Calculated properties

Q: What does DFT (PBEsol) give for K3Au5Tl (Imma) (at the r2SCAN equilibrium geometry, lattice constants ordered a < c < b)?
A: The average carrier speed at the Fermi level is 5.00 ×10⁵ m/s.

Task: estimate the r²SCAN-D4//ωB97X-D3(BJ) result for gaseous TaCl4(dmae) (name: tetrachloro(2-dimethylaminoethoxo)tantalum) (remark: not checked against measurements).
Answer: vertical ionisation energy (VIE) 9.47 eV, adiabatic ionization energy 9.14 eV, VEA 1.36 eV, electron affinity E(optimized neutral) − E(optimized anion) 1.69 eV and E(neutral) − E(anion) at the anion's equilibrium geometry 1.93 eV

Q: What does r²SCAN+rVV10 give for wz-AlN:Ca,Hf with 8.33% Ca and 8.33% Hf as percentages of all cation sites (zero external stress, single Al40Ca4Hf4N48 SQS cell, lowest-lying free (unconstrained) switching path found, 48-f.u. cell)?
A: The transition-state cell volume normalised by the number of cation sites is 22.74 Å^3, the (c/a)_TS is 1.574 and the computed E_gap (at the transition state) is 3.10 eV.

Q: What does r²SCAN-D4/SMD//B3LYP-D4 with no outer waters and a literature proton hydration energy give for the aqueous half-reaction [Cu(C4H5NO4)(H2O)3] + e⁻ ⇌ [Cu(C4H5NO4)(H2O)]⁻ + 2 H2O (ligand, in any protonation state: iminodiacetate) (remark: the same calculation in ωB97M-V/SMD missed its lab check; the method's mean absolute error on like measurements is 0.26 V)?
A: The standard electrode potential vs SHE is -0.60 V.

Q: What does r²SCAN+rVV10 give for a full inhibitor layer of 1,2-ethanedithiol (bound by ethanedithiol + OH* → C2H5S2* + H2O) on amorphous Al2O3 with 7.2 OH/nm² (lateral cell area 1.11 nm², 2.7 molecules per square nanometre) (remark: one patch of a glass that a learned potential made; the full layer is unfavourable at 200 °C and 100 Pa; the slab has a lower form)?
A: The largest pinhole diameter after desorption of the least strongly bound molecule is 3.9 Å, the vdW surface coverage fraction is 0.72, the diameter of the widest gap between adsorbed molecules is 2.7 Å and the mean thickness of the molecular layer, from the surface to each molecule's top atom is 2.6 Å.

Q: What does B2GP-PLYP-D3(BJ)//ωB97X-D3(BJ) give for the gas-phase dissociative electron attachment e⁻ + butyrolactone → C4H5O2⁻ (SMILES O=C1[CH]CCO1) + H (parent molecule: γ-butyrolactone) (remark: not checked against measurements)?
A: The thermodynamic threshold energy at 0 K is 2.34 eV.

Q: What does r²SCAN+rVV10 give for the band of the symmetric N-H stretch of weakly hydrogen-bonded NH2 bonded to Si (2 modes per cell) at the reacting site after the step Mo(CO)6 → Mo(CO)5* + CO on β-Si3N4(0001) covered with NH2 (6.0 nm⁻²) and NH (6.0 nm⁻²) (1.5 nm² surface cell) (remark: such values missed their lab check in r2SCAN+rVV10; the product may have lower forms)?
A: The intensity-weighted average harmonic wavenumber is 3526 1/cm and the harmonic vibrational frequency upon H-to-D isotopic substitution is 2549 1/cm.

Task: estimate the DLPNO-CCSD(T)/CBS//B3LYP-D4 plus ωB97M-V/SMD solvation result for the reaction HF + Zn(OH)(OGa(OH)2(H2O))(H2O)2 → Ga(OH)3(H2O) + ZnF(OH)(H2O)2 in water (undissociated solutes at 1 mol L⁻¹ in pure water, no explicit solvent molecules) (remark: checked against only a few measurements; the continuum hydrates HF too weakly).
Answer: reaction Gibbs energy ΔrG at 25 °C 10.0 kJ mol⁻¹

Q: What does r²SCAN+rVV10 give for W adatom on a free-standing 1H-MoSe2 monolayer with a V_Se2 column vacancy (top and bottom Se of the same column missing) (at its adsorption site) (remark: this method missed its lab check)?
A: The perpendicular distance from the mid-plane of the sheet is 1.45 Å.

Task: estimate the spin-polarized r²SCAN+rVV10 on geometries relaxed without spin result for a short-circuited TiN(111)/Hf0.5Zr0.5O2(001)/TiN(111) capacitor with a polar Pca2_1 film and Ti-terminated electrodes (8 cation planes thick, ordered alloy, rock-salt TiN strained to fit the film, abrupt single-domain model, polarization counted from cubic fluorite, polarized from bottom to top, with one O moved from the film's outermost layer into the electrode at the bottom interface, one per 79 Å², neutral cell) (remark: not checked against measurements; an electrode reconstructed; the vacancy moved or changed its form; the defect is spread over several sites; an unfinished lab check has two electrodes in the wrong order; the film became distorted at an interface).
Answer: E(O moved into electrode) − E(O on its original site) 0.41 eV

Q: What does ωB97X-D3(BJ) give for gaseous GeCl3I⁻ (doublet, anion of: trichloroiodogermane)?
A: The zero-point vibrational energy (ZPVE) is 0.103 eV, the lowest harmonic wavenumber ν̃_min is 41 1/cm and the largest harmonic wavenumber is 363 1/cm.

Q: What does a collision-limit estimate on ωB97M-V//PBE0-D3(BJ) give for the gas-phase reaction Cu(hfac)(NCMe) → Cu(hfac) + MeCN (NCMe: acetonitrile, hfac: hexafluoroacetylacetonato) (remark: not checked against measurements)?
A: The log10 of an upper bound on the high-pressure rate constant in s⁻¹ at 200 °C is 2.5, the log10 of an upper bound on the high-pressure rate constant in s⁻¹ at 300 °C is 4.9 and the log10 of an upper bound on the high-pressure rate constant in s⁻¹ at 400 °C is 6.6.

Q: What does PBE0-D3(BJ)/SMD//B3LYP-D4 with 12 explicit outer waters give for the [Fe(CN)2(H2O)4]⁺/⁰ couple in water (ligand, in any protonation state: cyanide) (remark: the method's mean absolute error on like measurements is 0.19 V)?
A: The standard electrode potential vs SHE is 0.86 V.

Q: What does r²SCAN+rVV10 give for the reaction Si-N + HBr → Si-Br + H-N of one molecule with one Si-N bond in hydrogenated amorphous SiCN with 39 atomic percent hydrogen (simulated as Si36N22C28H54) (at one 1.77 Å bond picked for a low transition state, with the attacked Si bonded to 1 H, 1 N and 2 C, and the leaving N to 1 H and 2 Si at angles of 114° and 121° to the bond, in the product) (remark: the glass is a bond-switching model)?
A: The atoms-in-molecules (AIM) charge on the Si undergoing attack is 2.68 e, the Bader charge of the leaving nitrogen is -1.62 e, the partial charge (Bader) on the molecule's Br is -0.70 e and the Bader charge q(H) of the transferred atom is 0.42 e.

Q: What does ωB97M-V//ωB97X-D3(BJ) give for gaseous MoCl2(PMe3)2 (name: dichlorobis(trimethylphosphine)molybdenum) (remark: a ground state's spin is unsure)?
A: The quintet-to-triplet electronic energy change is 0.08 eV.

Task: estimate the HSE06 (relaxed in HSE06) + transition-state theory with r²SCAN prefactors result for oxygen vacancy in amorphous Ga–Zn–O (Ga:Zn = 5:1) (averaged over sites) (remark: a learned potential made the glass; not checked against measurements).
Answer: log10 of the vacancy jump rate in Hz at 100 °C, lowest-barrier jump, charge state +2 3.0, log10 of the vacancy jump rate in Hz at 250 °C, lowest-barrier jump, charge state +2 5.9 and log10 of the vacancy jump rate in Hz at 400 °C, lowest-barrier jump, charge state +2 7.5

Q: What does r2SCAN meta-GGA give for V_O+NH near the interface of amorphous SiO2 on amorphous InGaZnO4 (6.4 Å into the a-InGaZnO4 from interface 1) (remark: one site in one model; the glass itself may hold the carrier; the passivant doesn't stay bonded at the defect; includes a wider rearrangement of the stack; an unsure charge correction; the same calculation in HSE06 missed its lab check)?
A: The trap energy ET − EV for the +4/+3 transition, with respect to the a-InGaZnO4 valence band is 0.13 eV and the trap energy ET − EV for the +3/0 transition, with respect to the a-InGaZnO4 valence band is 0.93 eV.

Q: What does RPBE//rev-vdW-DF2 give for the reaction 2 NiAl(s) + AlH(CH3)2(g) → Ni2Al3(s) + 1/4 C(s) + 7/4 CH4(g) (remark: this method missed its lab check, putting depositions too far uphill)?
A: The ΔE_elec of reaction is -1.93 eV, the ΔrG at 200 °C, pi = 1 bar for every gas is -1.87 eV, the ΔrG at 300 °C, pi = 1 bar for every gas is -1.88 eV and the ΔrG at 400 °C, pi = 1 bar for every gas is -1.88 eV.

Task: estimate the scalar-relativistic r²SCAN result for a single gas-phase pair of neutral F and Tl atoms (lowest-lying electronic state obtained).
Answer: ε_HOMO(R = 0.6 Å) -3.40 eV, ε_HOMO(R = 0.7 Å) -3.62 eV, ε_HOMO(R = 0.8 Å) -3.42 eV, ε_HOMO(R = 0.9 Å) -3.31 eV, ε_HOMO(R = 1 Å) -3.23 eV and ε_HOMO(R = 1.1 Å) -2.85 eV

Task: estimate the HSE06 on r²SCAN geometries result for an O atom (bonded to 1 In, 1 Ga and 2 Zn; 2.95 Å from the defect) at an O vacancy holding one H (charge +1; as H on metal; the missing O was bonded to 1 In, 1 Ga and 1 Zn; nearest metals Ga at 2.0 Å, Zn at 2.3 Å, In at 2.7 Å, Zn at 3.3 Å and Zn at 3.5 Å) in amorphous In-Ga-Zn oxide (In:Ga:Zn = 1:3:6) (remark: such values missed their lab check; a learned potential made the glass; includes a lasting rearrangement of the glass; the sign means little, as η is near 1).
Answer: ¹⁷O quadrupole coupling C_Q (eQV_zz/h) -4.18 MHz

Task: estimate the r²SCAN on r²SCAN+rVV10 geometries result for an N atom (bonded to H and 2 C) of intact adsorbed pyrrole on clean Si-Co-Si trilayer-terminated CoSi2(111) (adsorption density 0.91 nm⁻²).
Answer: ground-state partial charge on N from Bader analysis -1.33 e, net Bader charge of the core-ionized nitrogen atom, core-hole charge included -1.28 e and Bader electron gain ΔN of the adsorbate in response to core ionization (overestimates the transferred charge) 0.75

Task: estimate the TASK result for O interstitial near the amorphous HfO2/amorphous InGaZnO4 interface (0.5 Å into the amorphous HfO2 from interface 1, bonded to 1 O + 1 Zn at charge +2, bonded to 1 Hf + 1 In + 1 Zn at charge -2) (remark: one site in one model; one charge is only metastable; the glass itself may hold the carrier; its depth differs with its charge; the same calculation in HSE06 missed its lab check).
Answer: trap energy ET − EV for the +1/0 transition, with respect to the a-InGaZnO4 valence band -0.04 eV

Q: What does r²SCAN-D4/SMD//B3LYP-D4 with no outer waters give for the aqueous equilibrium [NbO(OH)4(H2O)]⁻ + C4H6O6 ⇌ [NbO(C4H4O6)(OH)2]⁻ + 3 H2O (ligand, in any protonation state: L-tartrate) (remark: not checked against measurements, and ωB97M-V/SMD's mean absolute error on binding constants is 8.1 log units)?
A: The log Keq at 25 °C is 13.0.

Q: What does transition-state theory on optB88-vdW//r²SCAN+rVV10 give for the reaction O-H* + Si2H6 → O-SiH2(SiH3)* + H2 on SiOCH model surface of methylated a-SiO2 (2.8 Si-CH3/nm², 1.4 OH/nm²) (1.45 nm² supercell, gas pressure 10 Pa) (remark: r2SCAN+rVV10 missed its lab check on sticking probabilities; one patch of a glass that a learned potential made; the slab may have a lower form)?
A: The Arrhenius parameter Ea for the rate constant from the adsorbed state at 250 °C is 1.55 eV, the common logarithm of the forward reaction rate coefficient (per second, from the adsorbed state) at 250 °C is -3.5, the base-10 logarithm of the reverse rate coefficient in s⁻¹ at 250 °C is -11.9 and the log10 of the reaction probability per surface collision at 250 °C is -14.0.